Computed values

## C10Cl8 (space group P2_1/c)
rVV10 results
lowest zone-centre optic mode frequency (negative when imaginary): 18.14 cm⁻¹

## Eu2Cs2AsSb (space group P4mm)
SevenNet-0 (machine-learned potential) results
remark: doubtful: it relaxed to a cell whose proportions differ from the given one's by over 8%
lowest zone-centre optic mode frequency (negative when imaginary): 33.23 cm⁻¹

## Li5PSe (space group P4/mmm)
MACE-MPA-0 (machine-learned potential) results
lowest zone-centre optic mode frequency (negative when imaginary): 92.86 cm⁻¹

## C10H10Br2N2 (space group P-1), at 1 GPa
rVV10 results
lowest zone-centre optic mode frequency (negative when imaginary): 19.19 cm⁻¹

## C4H10Cl2N6O4Zn (space group P21/c), at 2 GPa
DFT (PBEsol) results
lowest zone-centre optic mode frequency (negative when imaginary): 45.22 cm⁻¹
average high-frequency dielectric constant: 3.022
static refractive index n(0) averaged over directions: 1.738

## Ga2HgHf (space group P4/mmm)
MACE-MPA-0 (machine-learned potential) results
lowest zone-centre optic mode frequency (negative when imaginary): 79.19 cm⁻¹

## Mn4Ta2GeSi (space group P4/mmm)
DFT (r2SCAN) results
remark: doubtful: it relaxed to a cell whose proportions differ from the given one's by over 8%
lowest zone-centre optic mode frequency (negative when imaginary): 79.82 cm⁻¹

## fluorite-type AmO2
DFT (PBEsol) results
lowest zone-centre optic mode frequency (negative when imaginary): 336.3 cm⁻¹

## Cr5Ti3 (space group Cmmm)
PET-OMat-S (machine-learned potential) results
lowest zone-centre optic mode frequency (negative when imaginary): 132.0 cm⁻¹

## Zr5In2Ge (space group I4/mmm)
PET-OMat-S (machine-learned potential) results
lowest zone-centre optic mode frequency (negative when imaginary): 91.47 cm⁻¹

## SnSi4C5 (space group R3m)
PET-OMat-S (machine-learned potential) results
lowest zone-centre optic mode frequency (negative when imaginary): 106.6 cm⁻¹

## Pt2HfS2Se4 (space group Cm)
PET-OMat-S+D3(BJ) (machine-learned potential) results
lowest zone-centre optic mode frequency (negative when imaginary): 28.28 cm⁻¹